* orthorhombic HgZnSe2 (Pmn2_1, orthorhombic), neutral selenium monovacancy (V_Se) (next to 1 Hg and 3 Zn), 32-atom supercell: GW (G0W0 from r2SCAN) computed maximum gap around the Fermi energy 1.144 eV, computed ε(lowest unoccupied) − ε(highest occupied) 1.144 eV
* monoclinic In2Al3BAs6 (Cm, monoclinic), germanium-on-indium substitution (Ge_In) (site 2 of 2), 1 out of 6: HSE06 computed maximum gap around the Fermi energy 0.959 eV, computed ε(lowest unoccupied) − ε(highest occupied) 0.000 eV